Computed values

compound	space group	case	functional	remark	result
LaYSi2	Amm2	-	PET-OMat-S (machine-learned potential)	without LO-TO splitting	highest phonon wavenumber at q = 0 (without LO–TO splitting) 310 cm^-1
ordered Zr1.5Ti0.5ZnN	Pm	-	PET-OMat-S (machine-learned potential)	-	mean atomic volume 15.5 Å³ per atom
CdTlF6	P-1	-	DFT (LDA)	-	lowest q = 0 optical phonon frequency ν_opt (minus sign if imaginary) 58.66 cm^-1
FeCuN	P4/nmm	-	r²SCAN+SOC	-	DOS within ~0.2 eV of E_F 0.456 states/eV per atom; maximum local spin moment 3.259 Bohr magnetons; largest magnitude of the atomic orbital moment μ_L 0.024 Bohr magnetons
Mg3Zn2STe4	Cm	on the lattice of Cd3Zn2STe4	B1WC	-	computed minimum vertical band gap 2.434 eV
AgYCaS3	C2/m	-	r²SCAN+D3(BJ)-ATM	doubtful	hole effective mass (harmonic mean over directions) 0.485 m_0
CaZn2SiAs	I4mm	-	hybrid DFT (HSE06)	-	DOS within ~0.2 eV of E_F 0.293 states/eV per atom
ZnNb5	P-62m	lattice parameters set to Zr5Zn values	rVV10	-	computed electronic band gap 0.00 eV